Computed values

Calculations on IrPtGe2 [Pmn21] with r2SCAN meta-GGA yield a free-carrier plasma energy without interband screening of 3.84 eV, a smallest principal Drude plasma energy ħω_p of 2.64 eV, a lowest-energy plasmon of 20.56 eV, an α_s (opaque sample) of 52 %, a T_vis of a 10 nm film of 23 % and a bandwidth of hyperbolic dispersion of 0.17 eV.
Calculations on C19H15NOS2 [P21] with r2SCAN+rVV10 yield a splitting of the top two valence bands of 0.00 eV.
With r2SCAN meta-GGA, we obtain for Cu3Au2Al2 [C2/m] a stiffness coefficient c44 of 71.1 GPa, a stiffness coefficient c55 of 49.9 GPa, a stiffness coefficient c66 of 78.9 GPa, a stiffness coefficient c15 of 3.0 GPa, a stiffness coefficient c25 of -2.0 GPa and a stiffness coefficient c35 of -4.9 GPa.
With r2SCAN meta-GGA, we obtain for Ag4ZnGa5 [C2/m] an incompressibility of 73 GPa.
Calculations on GdMo2Al4 [I4/mmm] with r2SCAN meta-GGA yield a rigidity modulus of 90.4 GPa, a Young's modulus of 223 GPa, a ν of 0.23, a ρ of 6.26 g/cc, a bulk modulus under hydrostatic loading of 138 GPa and a universal anisotropy of 0.21.
Calculations on YAuBi2 [I4/mmm] with r2SCAN+rVV10 yield an interband contribution to ε_2 at 0.5 eV of 63, an interband contribution to ε_2 at 0.75 eV of 42, an interband contribution to ε_2 at 1 eV of 39, an interband contribution to ε_2 at 1.25 eV of 31, an interband contribution to ε_2 at 1.5 eV of 32 and an interband contribution to ε_2 at 2 eV of 31.
Calculations on Ni3InAs [Pmmn] with r2SCAN meta-GGA yield a zz component of the In electric-field-gradient tensor in its principal axis system of -13.3 ×10²¹ V/m², a quadrupole asymmetry parameter for indium of 0.47, a magnitude of C_Q(In) of 247 MHz, a position of the highest-frequency peak in the indium NQR spectrum of 40.5 MHz, a zz component of the As electric-field-gradient tensor in its principal axis system of -9.16 ×10²¹ V/m² and a quadrupole asymmetry parameter for arsenic of 0.60.
With r2SCAN meta-GGA, we obtain for Hf4Rh5Ir [C2/m] a resistivity–mean free path product along the worst axis of 27.0 ×10⁻¹⁶ Ω m².
Calculations on Ag2Ge3Br8 [C2/m] with r2SCAN+rVV10 yield a V/N of 27.8 Å³/atom.
Calculations on Ba3CoN2F [P4/mmm] with r2SCAN meta-GGA yield a N(E_F) of 0.32 per eV per atom.
With r2SCAN meta-GGA, we obtain for ordered Zr0.5Ti0.5Ta [F-43m] a saturation magnetic polarisation J_s of 0.21 T and a spin polarization ratio at the Fermi level of 17 %.
Calculations on Hf3Ti3Ge2Si [P-62m] with r2SCAN meta-GGA yield an incompressibility of 146 GPa.
Calculations on SrAu2ZnIn [I-4m2] with r2SCAN meta-GGA yield an enthalpy of formation of -0.58 eV per atom.
With r2SCAN meta-GGA, we obtain for NbMn4Ir [F-43m] a free-carrier plasma energy without interband screening of 2.07 eV, a lowest-energy plasmon of 10.94 eV, an α_s (opaque sample) of 39 %, a T_vis of a 10 nm film of 15 % and an interband ε_2 averaged over 800–2500 nm of 47.
With r2SCAN meta-GGA, we obtain for ZnSnF4 [P1] a hole effective mass along the b axis of 0.94 m_e, a hole mass along the a-axis of 2.5 m_e and an out-of-plane hole effective mass (⊥ ab) of 44 m_e.
With r2SCAN meta-GGA, we obtain for Ni5As [Cmmm] a plasma frequency ω_p of 4.11 eV, a √⟨v_F²⟩ of 2.57 ×10⁵ m/s, a resistivity–mean free path product (ρλ) of 9.70 ×10⁻¹⁶ Ω m², a smallest principal plasma frequency of 3.74 eV, an ω_p,max of 4.61 eV and a resistivity–mean free path product along the best axis of 7.74 ×10⁻¹⁶ Ω m².